Simulation summary

According to RPBE, intergranular diffusion of O along the Σ9 (114)[1$\bar{1}$0] symmetric tilt boundary in fcc Cu (remark: the same calculation in r2SCAN missed its lab check) has a Q = E$_{f}$ + E$_{m}$ along [1$\bar{1}$0] (E$_{f}$ = 0 if no defect must form) of 0.37 eV, a Q = E$_{f}$ + E$_{m}$ along [22$\bar{1}$] (E$_{f}$ = 0 if no defect must form) of 0.90 eV, a change in diffusion activation energy from bulk to boundary (direction of lowest activation energy) of -0.10 eV and an E$_{a}$,gb(min) − E$_{a}$,bulk + ΔE$_{seg}$ of -0.66 eV. According to r²SCAN, a Zn atom (bonded to 4 O at 1.96 to 2.07 Å) in a-GaZnO (Ga:Zn = 1:1) (melt-quench model no. 4, without defects) (remark: such values missed their lab check; a learned potential made the glass) has a ⁶⁷Zn quadrupole coupling constant (C_Q) of 21.2 MHz and a η$_{Q}$ of 0.09. At the r2SCAN+rVV10//rev-vdW-DF2 level, the reaction WF6(g) + 3/2 N2H4(g) → W(s) + 3/2 N2(g) + 6 HF(g) (remark: this method missed its lab check, putting depositions too far uphill) shows an electronic contribution to the reaction energy of 2.84 eV, a ΔG$_{rxn}$ (200 °C, each gas at 1 bar) of -0.87 eV, a ΔG$_{rxn}$ (300 °C, each gas at 1 bar) of -1.57 eV and a ΔG$_{rxn}$ (400 °C, each gas at 1 bar) of -2.27 eV. At the HSE06 ΔSCF level, an O atom (bonded to 1 Si at 1.64 Å and 2 Zr at 2.08 to 2.75 Å; 3.5 Å from the defect's centre; 0.9 Å into the amorphous SiO2 from the interface) at interstitial H (charge +1; 2.0 Å into the amorphous SiO2 from the interface) in a stack of amorphous ZrO$_{2}$ on an amorphous SiO$_{2}$ substrate (remark: atoms' shifts narrowly missed their lab check; one small model of the interface; includes this model's interface dipole) shows an O 1s binding energy shift relative to the average inside the defect-free amorphous ZrO$_{2}$ of 0.98 eV.